Calculated properties

Compound  Symmetry  Case  Method  Remark  Hf-177 isotropic HFCC [MHz]  ¹⁷⁷Hf dipolar HFC A_dip (A∥ = A_iso + 2A_dip) [MHz]
HfSiO4  I41/amd  Si on Hf's site next to Si on Hf's site, charge +1, spin 1/2, about C1 symmetry, nucleus: Hf with 8 O at 2.07 to 2.30 Å, 4.23 Å from the atom with the most spin  PBEsol on HSE06 geometries  the isotropic part lacks core polarization  -1.43  0.14
ordered Hf0.5Zr0.5O2  Pc  carbon-nitrogen pair (CO–NO), polar orthorhombic phase, Hf and Zr in alternate (001) planes, charge 0, spin 1/2, on the O site with 2 Hf and 2 Zr at a mean 2.19 Å and the O site with 2 Hf and 2 Zr at a mean 2.19 Å, about C1 symmetry, nucleus: Hf with 6 O at 2.02 to 2.22 Å and 1 N at 2.41 Å, 3.63 Å from the atom with the most spin  HSE06 hybrid DFT  the isotropic part lacks core polarization  34.2  2.02
ferroelectric orthorhombic hafnium dioxide  -  tungsten substitutional on hafnium (WHf), charge -3, spin 1/2, about C1 symmetry, nucleus: Hf with 7 O at 2.05 to 2.25 Å, 3.62 Å from the atom with the most spin  HSE06 hybrid DFT  hardly checked against measurements for such a metal; the electron may be partly the host's own; the isotropic part lacks core polarization  10.2  0.34